the reaction N2H4* → 2 NH2* on Rh(111) precovered with 1.9 (MeCp) per nm², 1.57 nm² cell
functional: rev-vdW-DF2
remark: this method missed its lab check on clean surfaces' barriers
activation barrier from the adsorbed reactant: 0.38 eV
reverse activation barrier from the separately adsorbed products: 1.74 eV